Calculations on rhombohedral AgI3Tl2 (#148) with r2SCAN+rVV10 yield an rms vibrational amplitude of thallium along a single axis at T = 0 K of 0.050 angstrom, an rms vibrational amplitude of silver along a single axis at T = 0 K of 0.059 angstrom and an rms vibrational amplitude of iodine along a single axis at T = 0 K of 0.049 angstrom.
With r2SCAN meta-GGA, we obtain for AgZrO(PO4) (C2/c) a low-frequency dielectric constant of 21.
Calculations on YZr5O12 (P1) with r2SCAN meta-GGA yield an rms vibrational amplitude of yttrium along a single axis at T = 0 K of 0.035 angstrom, an rms vibrational amplitude of zirconium along a single axis at T = 0 K of 0.033 angstrom and an rms vibrational amplitude of oxygen along a single axis at T = 0 K of 0.055 angstrom.
With r2SCAN + spin-orbit coupling, we obtain for zinc-blende AlP (#216) an intrinsic S at T = 900 K (DOS scattering model) of -891 μV/K.
With r2SCAN meta-GGA, we obtain for kyawthuite (BiO4Sb) (at 600 kelvin) a third-order anharmonic force in classically sampled thermal configurations as a percent of the harmonic force of 19, a four-phonon percentage of the total scattering rate of heat-carrying phonons of 15 and a percent of lattice heat conduction due to interband phonon tunneling of 12.
Calculations on orthorhombic CsErS4Si (#19) with HSE06 hybrid DFT yield an optical permittivity ε_opt of 4.20, an optical index n of 2.05, a birefringence Δn of 0.188, a sub-gap reflectivity R of 0.119 and an electronic contribution to the polarizability of 22.5 Å³ per formula unit.
Calculations on orthorhombic BiIO2Sr (#63) (at 600 kelvin) with r2SCAN meta-GGA yield a median group velocity vg of the heat carriers in the direction of maximum thermal conductivity of 1.7 km/s and a τ_median of heat carriers along the axis of largest κ of 3.7 ps.
Calculations on monoclinic AgC2O6Sc (#15) with r2SCAN meta-GGA yield an rms vibrational amplitude of silver along a single axis at T = 298 K of 0.140 angstrom, an rms vibrational amplitude of scandium along a single axis at T = 298 K of 0.082 angstrom, an rms vibrational amplitude of carbon along a single axis at T = 298 K of 0.091 angstrom and an rms vibrational amplitude of oxygen along a single axis at T = 298 K of 0.119 angstrom.